First-principles data

## Sr₂ZnTe₂F₂ [P4̄m2, No. 115]
r2SCAN + SOC results
spin-orbit-induced spin splitting in the valence band: 0.00 meV
valence-band spin-splitting strength α_v: 0.10 eV Å
conduction-band spin splitting Δ_c: 0.00 meV
spin-splitting parameter α of the conduction band: 0.22 eV Å